Computed values

[DD-RSH-CAM] trigonal Zn3Hg4MgS8 (P3m1, no. 156), neutral S vacancy (VS) (site 2 of 8), 48 atoms/cell: computed max. energy gap near EF = 1.480 eV, computed HOMO-LUMO gap = 1.480 eV
[DD-r2SCANH] rhombohedral Bi2Se3 (R-3m), Na substituting for Bi, 1 in 14: computed max. energy gap near EF = 0.929 eV; vs experimental value: undoped Bi2Se3 (tetradymite, R-3m): band gap 0.27 eV (298 K)
[PBE0] Pb3SSe2 (P21/m), neutral Se vacancy (site 1 of 2), 24-atom cell: computed max. energy gap near EF = 0.943 eV, computed HOMO-LUMO gap = 0.943 eV
[SOGGA] triclinic Al3GaIn5As9 (P1, no. 1), far configuration: computed max. energy gap near EF = 0.313 eV, computed HOMO-LUMO gap = 0.313 eV
[hybrid DFT (HSE06)] rhombohedral Sr2AsCl (R-3m, no. 166), neutral As-on-Cl antisite defect (AsCl), 28 atoms/cell: computed max. energy gap near EF = 1.327 eV, computed HOMO-LUMO gap = 0.000 eV, total spin moment ms of the cell = 2 μB, maximum spin magnetic moment on a single atom = 0.555 μB
[mTASK] zinc-blende aluminium arsenide, Bi atom occupying an As lattice site (BiAs), 1/27 substitution: computed max. energy gap near EF = 2.513 eV, computed HOMO-LUMO gap = 2.513 eV; vs experimental value: undoped AlAs (F-43m): band gap 2.16 eV (approximate)
[DD-RSH-CAM] rhombohedral MnMgLi2F6 (R3, no. 146): computed max. energy gap near EF = 10.89 eV, computed HOMO-LUMO gap = 10.89 eV, maximum spin magnetic moment on a single atom = 4.530 μB
[SCAN0] tetragonal Ga2In2BAs5 (I-4m2, no. 119), P atom occupying an As lattice site (PAs) (next to 4 Ga), 1/25 substitution: computed max. energy gap near EF = 1.450 eV, computed HOMO-LUMO gap = 1.450 eV